DFT results

Calculations on tetrakis(ethylmethylamido)hafnium adsorbed on methyl-functionalized amorphous SiO2 (model of SiOCH) with 2.8 Si-CH3/nm² and 1.4 OH/nm² (1.45 nm² cell) with rev-vdW-DF2//r2SCAN+rVV10 (remark: not checked against measurements; one patch of a glass that a learned potential made; the slab may have a lower form) yield a molecular adsorption energy (negative if bound) of -0.99 eV. With DFT (r2SCAN), we obtain for an O atom (bonded to 2 In, 1 Ga and 1 Zn; 3.10 Å from the defect) at interstitial H (charge +1; as a hydroxyl; nearest metals Zn at 2.2 Å, Zn at 2.4 Å, In at 2.5 Å, Ga at 2.7 Å and Ga at 2.8 Å) in amorphous InGaZnO4 (a-InGaZnO4) (remark: such values missed their lab check; a learned potential made the glass) a ¹⁷O QCC (C_Q) of 2.65 MHz and a ηQ of 0.63. With r2SCAN with spin–orbit coupling + Boltzmann transport with a constant mean free path, we obtain for the titanium ruthenium silicide TiRuSi (#46) (r2SCAN structure, axes c < a < b) (remark: the same calculation in r2SCAN missed its lab check; so anisotropic that a polycrystal's value can lie far from the mean) a Hall carrier concentration nH at 295 K (from the magnitude of the mean RH) of 3.11 ×10²² cm⁻³ and a Hall mobility μH at 295 K per nanometer of mean free path of 0.576 cm2/V·s. Calculations on the isolated neutral He–Kr diatomic system (lowest electronic state found, relative to the separate atoms) with scalar-relativistic MP2 (remark: the same calculation in r2SCAN missed its lab check on noble gases' repulsion below 80 eV) yield a potential energy of interaction with the atoms 2.4 Å apart of 0.207 eV, a potential energy of interaction with the atoms 2.6 Å apart of 0.089 eV, a potential energy of interaction with the atoms 2.8 Å apart of 0.035 eV and a potential energy of interaction with the atoms 3 Å apart of 0.011 eV. With r2SCAN+rVV10, we obtain for the reaction OH* + APTES → C9H22NO3Si* + H2O (APTES = (3-aminopropyl)triethoxysilane) on a-Al2O3 slab with 7.2 surface OH per nm² (1.11 nm² cell) (remark: one patch of a glass that a learned potential made; the slab has a lower form) a d(Al–N) of the new bond in the product of 1.79 Å. With B3LYP-D4/C-PCM with 12 explicit outer waters, we obtain for the water-solvated [Cu(H2PO4)(H2O)2] complex (T-shaped, singlet, ligand bound by 1 phosphoryl O, protonated at phosphoryl O ×2; ligand, in any protonation state: phosphate) a ⟨r(Cu–O_phosphoryl)⟩ of 1.937 Å, an average copper–water bond length of 2.144 Å, a number of H-bonds donated to outer-shell waters of 5 and a number of HOH···solute hydrogen bonds from the outer waters of 6. With hybrid DFT (HSE06), we obtain for an interstitial O2 molecule in a-InGaZnO of composition In:Ga:Zn = 2:1:3 (at a site beside a void where it rests at charge 0 as a triplet O2 molecule, with O bonded to Zn at 2.29 Å, and O bonded to In at 2.55 Å, Fermi level at the conduction band minimum, against O2 gas) (remark: a learned potential made the glass; not checked against measurements, and a related check on crystals missed; without dispersion; one site in one model) a charged-state formation energy (q = 0) of 2.58 eV and a charged-state formation energy (q = -1) of 1.46 eV. With optB88-vdW//rev-vdW-DF2, we obtain for the decomposition of chemisorbed or physisorbed CH3NHC to surface-bound CH3NC and H on Al/Co-terminated CoAl(110) (remark: not checked against measurements) a reaction energy relative to isolated adsorbed species, without coadsorbate interactions of -0.07 eV.